| formula | symmetry | system | functional | result |
|---|---|---|---|---|
| monoclinic VMoTa2C4 | No. 12 | -1% biaxial strain parallel to (001) | DFT-r2SCAN | volume per atom 10.3 A^3/atom |
| Mg4GeSnO8 | P3m1 | - | DFT-PBEsol | electron band mass 0.36 m0 |
| Ca4CI4 | I4/mmm | at 1.5 GPa | SevenNet-0 (machine-learned potential) | volume per atom 28.5 A^3/atom |
| triclinic SnZn4GeSi2N8 | No. 1 | -1% biaxial strain parallel to (001) | DFT-PBE | a-axis length 5.179 Å; lattice constant b 5.443 Å; length of lattice vector c 6.523 Å; crystallographic density Dx 5.609 g cm⁻³; average nearest-neighbor distance ⟨dNN⟩ 1.850 Å; smallest first-neighbour distance of nitrogen 1.738 Å |